First-principles data

Compound & System & Functional & Remark & O 1s binding energy relative to the average for oxygen in the defect-free film [eV] \\
\hline
a-InGaZnO$_{4}$ cooled at a rate of 270 × 10¹² K/s & O atom (of a hydroxyl; neighbours Zn at 2.04 Å (which has 4 O), Zn at 2.08 Å (4 O), Ga at 2.17 Å (3 O); H at 0.979 Å; 0.98 Å from the defect) at interstitial H (charge -1; as a hydroxyl; nearest metals Zn at 2.4 Å, Zn at 2.5 Å, Ga at 2.5 Å, Zn at 2.9 Å and Zn at 3.1 Å) & LAK ΔSCF on r²SCAN geometries & a learned potential made the glass; metals trap two of the electrons, and in HSE06 such forms are almost never as stable as charge +1; without the cell's charged background, about 0.2 eV higher per unit of positive charge & 1.68 \\